DFT results

## AuAgS₂ in P2₁/c, No. 14, substitutional selenium impurity at the sulfur site (SeS) (3-fold site), 3.12% Se-doped
GW (G0W0@r2SCAN) results
computed largest gap near E_F: 1.235 eV
computed E_LUMO − E_HOMO: 1.235 eV

## RhLiNa₂H₆ in Fm3̄m, No. 225, substitutional magnesium impurity at the lithium site (MgLi), 1 out of 4
DFT-HSE06 results
computed largest gap near E_F: 2.734 eV
computed E_LUMO − E_HOMO: 0.000 eV

## HgMgSi₂As₄ in I4̄, No. 82, substitutional selenium impurity at the arsenic site (SeAs), 1 out of 20
DFT-HSE06 results
computed largest gap near E_F: 1.326 eV
computed E_LUMO − E_HOMO: 0.000 eV

## SnSrS₂ in Pmc2₁, No. 26, substitutional oxygen impurity at the sulfur site (OS) (next to 4 Sn and 2 Sr), 1 out of 16
DFT-HSE06 results
computed largest gap near E_F: 0.349 eV
computed E_LUMO − E_HOMO: 0.349 eV

## cubic pyrochlore Ta₂Ca₂O₇, substitutional arsenic impurity at the oxygen site (AsO) (next to 4 Ca), 1 out of 28
DFT-PBEsol results
computed largest gap near E_F: 1.411 eV
computed E_LUMO − E_HOMO: 0.000 eV

## In2Ga3P2Sb3 in Cm, neutral Ga-on-In antisite (next to 2 P and 2 Sb), 30-atom cell
DFT-HSE06 results
computed largest gap near E_F: 0.519 eV
computed E_LUMO − E_HOMO: 0.519 eV

## NpLi₃O₄ in Fmmm, No. 69, substitutional magnesium impurity at the lithium site (MgLi) (site 1 of 3), 1 out of 12
DFT-HSE06 results
computed largest gap near E_F: 2.086 eV
computed E_LUMO − E_HOMO: 2.086 eV
net spin magnetic moment per cell: 9 μB
largest on-site spin moment: 2.449 μB

## ZnCdMg₄Se₆ in P2/m, No. 10, neutral copper interstitial defect (Cuᵢ), simulation box of 48 atoms
DFT-HSE06 results
computed largest gap near E_F: 1.494 eV
computed E_LUMO − E_HOMO: 0.000 eV